[PET-OMat-S (machine-learned potential)] Ag1 Ge1 In1 Te4 (No. 82): G_Hill = 10.39 GPa, Young's modulus (Voigt–Reuss–Hill average) = 26.74 GPa, second-order elastic constant C11 = 31.26 GPa, second-order elastic constant C12 = 11.89 GPa, second-order elastic constant C13 = 18.55 GPa, second-order elastic constant C33 = 29.02 GPa